| formula | case | theory | remark | mean bond distance to the cations for 3-coordinate NH on the negatively polarised face [Å] | mean Bader charge of μ_3-NH on the face at the negative end of the polarization [e] | average bond length of 3-fold coordinated O at the negative polar surface [Å] | average partial charge (Bader) of O with cation coordination number 3 at the negative polar surface [e] | average bond length of 4-fold coordinated O at the negative polar surface [Å] | average partial charge (Bader) of O with cation coordination number 4 at the negative polar surface [e] |
|---|---|---|---|---|---|---|---|---|---|
| freestanding HfO2 thin film with (111) orientation and 5 cation layers derived from the R3 bulk structure | indexed on a 5.1 × 5.1 × 5.1 Å cell, with 2 × (O replaced by NH) on each face per 44 Å² cell, faces named by its polarization as cut | r2SCAN+rVV10 | not checked against measurements; the film left that phase as it relaxed, and what it became depends on the search | 2.31 | -1.24 | 2.18 | -1.35 | 2.19 | -1.34 |